Calculations on rhombohedral GeInTe3 [R-3] (-4.5% isotropic strain within the (0001) plane) with PBEsol0 yield a theoretical bandgap energy of 1.31 eV.
With r2SCAN, we obtain for Ir2AgRu4 [Imm2] (at 2 GPa) a theoretical bandgap energy of 0.00 eV.
With HSE06, we obtain for tetragonal Mg2N4SiSn [I-4] a theoretical bandgap energy of 3.50 eV.
With rSCAN, we obtain for cubic F6NbSr [Fm-3m] a theoretical bandgap energy of 0.00 eV.
Calculations on monoclinic C5H5ClIAs [P21/m] (2 GPa) with r2SCAN+D3(BJ) yield a theoretical bandgap energy of 2.53 eV.
Calculations on 2H-CuO2Y with r2SCANh yield a theoretical bandgap energy of 3.75 eV. Measurements on CuO2Y (phase not stated) find an optical gap of 3.5 eV.
With r2SCAN+D3(BJ), we obtain for trigonal Se6SnTaTi [P3m1] a theoretical bandgap energy of 0.00 eV.
With PBEsol, we obtain for orthorhombic SSe3Zn4 [Pmc21] a theoretical bandgap energy of 1.47 eV.
Calculations on trigonal ScSiTe3 [P-31m] with r2SCAN+D3(BJ)+SOC yield a theoretical bandgap energy of 0.58 eV.
With r2SCAN, we obtain for Ba3RuS6 [R-3c] a theoretical bandgap energy of 0.00 eV.
With LDA, we obtain for monoclinic C6Cl4Os2S6 [C2/m] (2 GPa) a theoretical bandgap energy of 1.50 eV.
Calculations on hexagonal CuSiY [P63/mmc] with r2SCAN yield a theoretical bandgap energy of 0.00 eV.